Computed values

CeAg2UO2Se2 (P4mm) by DFT-r2SCAN → μ_Ce 0.97 μB, μ_U 2.20 μB, μ_O -0.03 μB